Calculated properties

We ran r2SCAN+rVV10 on rescaled r2SCAN geometries on bromine interstitial migration in CuAl2 (I4/mcm) (remark: not checked against measurements; the small cell strains the interstitial, raising its energy; the small cell strains the saddle, raising its energy; the whole cell distorts at a saddle, so it may depend much on the cell's size; one hop wasn't confirmed by a DFT saddle, so a barrier may be higher) and found that its migration energy Em along [001] excluding zero-point energy is 1.29 eV and its energy barrier for [001] diffusion with zero-point vibrational energy from r2SCAN is 1.28 eV.